Computed values

We ran BEEF-vdW on a neutral S vacancy defect (site 1 of 2) in α-BaCu$_2$S$_2$ (vs. pure elements, 40 atoms/cell) (remark: doubtful: it includes the strain energy of another functional's geometry) and found that its formation energy E$_f$ is 2.9 eV. We ran PET-OMat-S (machine-learned potential) on a neutral Al antisite on the Fe site in CaFe$_2$Al$_3$ (Cmcm, #63) (vs. pure elements, 24 atoms/cell) and found that its formation energy E$_f$ is 0.3 eV. We ran r2SCAN on a neutral Ru vacancy defect in LaRu$_2$Zn$_2$C (P4/mmm, #123) (vs. pure elements, 24 atoms/cell) and found that its formation energy E$_f$ is 2.3 eV. When a neutral Pt vacancy (site 3 of 4) in Hf2TiPt9 (P4/mmm) (24-atom cell, from the pure elements) is calculated with TM (remark: doubtful: it includes the strain energy of another functional's geometry), the formation energy E$_f$ is 2.8 eV. We ran HSE06 on a neutral Lu vacancy defect in Lu$_2$GeSiO$_7$ (Cm, #8) (vs. pure elements, 33 atoms/cell) (remark: doubtful) and found that its formation energy E$_f$ is 15.6 eV. When a neutral Pd vacancy defect in SrPdSn$_3$ (I4mm, #107) (vs. pure elements, 25 atoms/cell) is calculated with PBEsol, the formation energy E$_f$ is 1.5 eV. We ran r2SCAN+rVV10 on a neutral Hf vacancy defect in Hf$_2$CrRh (P4/mmm, #123) (vs. pure elements, 32 atoms/cell) and found that its formation energy E$_f$ is 3.4 eV. We ran r2SCAN on a neutral Se vacancy defect in BaAl$_2$Se$_2$Te$_2$ (Cccm, #66) (vs. pure elements, 28 atoms/cell) and found that its formation energy E$_f$ is 3.5 eV.